rev-vdW-DF2 predicts that Al(C2H5)I* on Al-terminated Al3Ta(110) has a shortest bond from adsorbate Al to surface Ta of 2.69 Å, a shortest bond from adsorbate Al to surface Al of 2.92 Å, a shortest bond from adsorbate I to surface Al of 2.81 Å, a Al-C bond length within the adsorbate of 1.99 Å, a longest C-H bond length within the adsorbate of 1.11 Å and a C-C bond length within the adsorbate of 1.54 Å.